With PBEsol+SOC, we obtain for TaWVC$_{3}$ (space group P3m1) a density of states within about 0.4 eV of the Fermi level of 0.494 states/eV per atom.

Calculations on neutral antisite iron on the cobalt sublattice (next to 6 Co, 7 Fe and 1 Pt) in Pt$_{2}$Co$_{7}$Fe$_{5}$ (space group C2/m) (28-atom cell) with HSE06 yield a density of states within about 0.4 eV of the Fermi level of 0.352 states/eV per atom, a spin polarisation near the Fermi level of -36.53 %, a net spin moment of the cell of 60.98 μB and a largest spin moment on one atom of 3.328 μB.

With HSE06, we obtain for molybdenum at the ruthenium position in Pd$_{7}$Ru (space group Fm-3m) (1 in 4) (remark: doubtful: the cells may be in different spin or electronic states, so their differences needn't come from the stated change) a density of states within about 0.4 eV of the Fermi level of 0.634 states/eV per atom.

Calculations on In substituting for Mg (14-fold site) in Mg2Au4AgZn (space group P4/mmm) (1 in 8) with HSE12s yield a density of states within about 0.4 eV of the Fermi level of 0.225 states/eV per atom.

Calculations on Nb$_{3}$S$_{4}$ (space group P6$_{3}$/m) with WC yield a density of states within about 0.4 eV of the Fermi level of 0.448 states/eV per atom.

With r2SCAN+rVV10, we obtain for Cu substituting for Cr in La2Cr2C3 (space group C2/m) (1 in 8) a density of states within about 0.4 eV of the Fermi level of 0.625 states/eV per atom.

With HSE06, we obtain for Cd substituting for Mg in CaMgScIn (space group F-43m) (1 in 8) a density of states within about 0.4 eV of the Fermi level of 0.473 states/eV per atom.

With HISS+SOC, we obtain for a neutral vacant oxygen site (site 3 of 3) in InLa$_{3}$O$_{3}$ (space group C2/m) (28-atom cell) (remark: doubtful) a density of states within about 0.4 eV of the Fermi level of 0.184 states/eV per atom.